Task: estimate the r2SCAN+U result for Mn4Sb2O9 (space group P-3c1).
Answer: η_OER 0.55 V, free energy change from *OH to *O 1.78 eV and ΔG_OH* 0.89 eV

Q: What does r2SCAN+U give for Ni5FeO6 (space group C2/m)?
A: The η_OER is 0.92 V, the free energy change from *OH to *O is 2.15 eV and the ΔG_OH* is 0.39 eV.

Q: What does r2SCAN+U with 1.7 eV on Fe give for ferberite (FeWO4) (space group P2/c) (u: Fe 1.7)?
A: The η_OER is 1.06 V, the free energy change from *OH to *O is 2.29 eV and the ΔG_OH* is 0.64 eV.

Task: estimate the r2SCAN+U result for rhombohedral nickel manganese titanium oxide (NiMn2TiO6) (space group R-3, #148).
Answer: η_OER 0.55 V, free energy change from *OH to *O 1.78 eV and ΔG_OH* 0.90 eV